Simulation summary

compound	symmetry	system	theory	remark	result
TiRuAl2	F-43m	P = 12 GPa	HSE	-	volume 13 Å³/atom
SrCuP	F-43m	-	GGA-PBEsol	doubtful: the cell is unstable against strain in DFT	elastic constant C11 97.25 GPa; elastic constant C12 33.88 GPa; elastic constant C44 -128.8 GPa
ScKTe2	P-3m1	-	PET-OMat-S (machine-learned potential)	-	volume 33 Å³/atom
Hf2LiIn	P4/mmm	-	r²SCAN	-	volume 20 Å³/atom